First-principles data

r2SCAN gives lithium manganese mercury oxide (Li2Mn2Hg13O3) [P2/m] a volume per atom of 21 A^3/atom.